{"compound": "ZrAgZn", "space_group": "#194", "method": "r2SCAN meta-GGA", "bulk modulus [GPa]": 111}